DFT results

r2SCAN meta-GGA predicts that ordered Ga0.5Al0.5N [Pna21, No. 33] has a volumetric mass density of 4.76 g cm⁻³, a formation energy ΔEcp relative to the most competing phases of 2 meV/atom and an E_coh of 5.14 eV per atom.
r2SCAN meta-GGA gives TlICl4 [I4/mcm, No. 140] a volumetric mass density of 3.95 g cm⁻³, a formation energy ΔEcp relative to the most competing phases of 24 meV/atom and an E_coh of 2.05 eV per atom.
r2SCAN+rVV10 gives Cu2ZnSiTe2S2 [C2, No. 5] a volumetric mass density of 5.15 g cm⁻³, a formation energy ΔEcp relative to the most competing phases of 75 meV/atom and an E_coh of 3.60 eV per atom.
r2SCAN meta-GGA predicts that Ba5YO6 [C2/m] has a volumetric mass density of 6.16 g cm⁻³, a formation energy ΔEcp relative to the most competing phases of 33 meV/atom, an E_coh of 5.47 eV per atom and a DOS(EF) of 0.16 per eV per atom.